Compound & Symmetry & Theory & Result \\
\hline
VSn2Se6 (vanadium tin selenide) & P-3m1 & LDA & total magnetic moment per atom 0.13 μ_B/atom \\
ordered Sn0.125Si0.875 & P-43m & HSE06 & calculated smallest direct gap 0.745 eV \\